## (100) ordered Si2.5Ge1.5C surface (Imm2, no. 44), 5.2 Å film
DFT-LDA results
vacuum work function: 4.82 eV

## SrLaGe4 (P6/mmm), (11-20) surface, 8.7 Å film
revPBE results
vacuum work function: 3.13 eV

## (111) Cd3Nb surface (Pm-3m, no. 221), 9.8 Å film
BLYP results
vacuum work function: 3.40 eV

## (010) ordered MoAs0.5P0.5 surface (Pmc21, no. 26), 19.2 Å film
GGA-PBE results
vacuum work function: 3.52 eV

## Ta2Si (I4/mcm), (101) surface, 9.8 Å film
RPBE results
vacuum work function: 3.86 eV

## (11-20) AlCo surface (P-6m2, no. 187), 5.4 Å film
DFT-LDA results
vacuum work function: 4.17 eV

## Ba2TiMnSb4 (I-4m2), (100) surface, 8.9 Å film
GGA-PBE results
remark: doubtful
vacuum work function: 3.77 eV

## (110) ordered Ta0.5Nb0.5Ru surface (P4/mmm, no. 123), 6.4 Å film
r2SCAN meta-GGA results
vacuum work function: 4.62 eV